DFT results

| compound | case | functional | remark | distance from the attacked Si to the leaving F [Å] | distance from the attacked Si to the molecule's O [Å] | distance from the molecule's O to the transferred H [Å] | distance from the leaving F to the transferred H [Å] |
|---|---|---|---|---|---|---|---|
| fluorosilicate glass (SiOF) with 7% F (modelled as Si36F8O68) | reaction Si-F + H2O → Si-OH + HF of one molecule with one Si-F bond, at one 1.58 Å bond picked as typical, with the attacked Si bonded to F at 1.58, O at 1.60, O at 1.61 and O at 1.61 Å, and the leaving F to 1 Si, with the molecule beside it, before it reacts | r2SCAN+rVV10 | the glass is a bond-switching model | 1.59 | 2.61 | 0.96 | 2.28 |